Calculated properties

compound & space group & system & functional & remark & result \\
\hline
L21 Zr2TiAl & - & (110) slab, 9.5 Å thick layer & LDA & - & net magnetic moment μ 0.23 μ_B/atom \\
Pb5STe4 & C2/m & Na substituting for Pb (next to 6 Te), 1 in 15 & r2SCAN & - & average distance from the dopant site to its 6 nearest neighbors 3.215 Å; ΔV/V (per-atom volumes) -0.914 % \\
MgSc2Hf & P4/mmm, tetragonal & neutral Hf-on-Mg antisite (Hf_Mg), 48-atom supercell & r2SCAN+rVV10+SOC & - & N(E) within ~0.4 eV of EF 1.035 states/eV per atom \\
AlB3As4 & R3m, rhombohedral & (11-20) slab, 5.2 Å thick layer & SG4 & doubtful: it includes the strain energy of another functional's geometry & specific surface energy 1.10 J/m2 \\